Computed values

According to PBEsol on HSE06 geometries, the model's only Si atom bonded to three C and one H in the 4H-SiC in a stack of SiO2 on the polar planes of SiC (4H polytype, model 2) (remark: atoms' shifts narrowly missed their lab check; one small model of the interface; the frozen core made Si's shifts 12% too large in test molecules) has an initial-state Si 2p binding-energy shift (relative to the mean line inside the 4H-SiC) of -0.47 eV.

At the PBEsol on HSE06 geometries level, the model's only Si atom bonded to three O and one H in the amorphous SiO2 in a stack of SiO2 film on the Si(110) substrate (remark: atoms' shifts narrowly missed their lab check; one small model of the interface; the frozen core made Si's shifts 12% too large in test molecules; includes this model's interface dipole) shows an initial-state Si 2p binding-energy shift (relative to the mean line inside the Si) of 0.63 eV.

At the PBEsol on HSE06 geometries level, the model's only Si atom bonded to three Si and one N in the Si in a stack of Si4O5N2 film on the Si(001) substrate (remark: atoms' shifts narrowly missed their lab check; one small model of the interface; the frozen core made Si's shifts 12% too large in test molecules) shows an initial-state Si 2p binding-energy shift (relative to the mean line inside the Si) of -0.31 eV.

At the PBEsol on HSE06 geometries level, the model's only Si atom bonded to two Ge, one H and one O in the Si0.75Ge0.25 in a stack of HfO2/SiO2 on Si0.75Ge0.25(001) strained to Si (remark: atoms' shifts narrowly missed their lab check; one small model of the interface; the alloy is an ordered stand-in; the frozen core made Si's shifts 12% too large in test molecules) shows an initial-state Si 2p binding-energy shift (relative to the mean line inside the Si0.75Ge0.25) of 0.40 eV.

According to PBEsol on HSE06 geometries, the model's only Si atom bonded to four N and one H in the amorphous Si3N4 in a stack of Si3N4/GaN(1-100) (remark: atoms' shifts narrowly missed their lab check; one small model of the interface; the frozen core made Si's shifts 12% too large in test molecules) has an initial-state Si 2p binding-energy shift (relative to the mean line inside the amorphous Si3N4) of -0.08 eV.